First-principles data

According to r2SCAN+rVV10, Pb2Ge3Te5 (R3m, #160) has a volume of 29.8 Å³ per atom.
At the r2SCAN+U level, Mg15Ni14O32 (R32) shows a volume of 9.4 Å³ per atom.
At the revTPSS level, ThNBr (P4/nmm, #129) shows a volume of 21.2 Å³ per atom.
According to r2SCAN+rVV10, Cu3Mg2SbO6 (R-3c) has a volume of 11.7 Å³ per atom.
At the r²SCAN level, PtIrTeSe3 (Pm, #6) shows a volume of 22.8 Å³ per atom.
According to r²SCAN, MgW2O6 (P42/mnm, #136) has a volume of 10.9 Å³ per atom.
At the r²SCAN level, Li5Al10Nb3V2N20 (P21, #4) shows a volume of 11.1 Å³ per atom.
At the r²SCAN level, Nb2O3N (Imm2) shows a volume of 12.7 Å³ per atom.
According to r2SCAN+rVV10, Li3Y4MgSn4Bi4 (P-4m2, #115) has a volume of 25.3 Å³ per atom.
At the r²SCAN level, Zn2TiNbO6 (R-3, #148) shows a volume of 12.8 Å³ per atom.
According to GGA-PBEsol, CaTc2Ge2 (C2/m, #12) has a volume of 17.9 Å³ per atom.
According to r2SCAN+rVV10, Sr3ON4 (I4/mmm) has a volume of 15.8 Å³ per atom.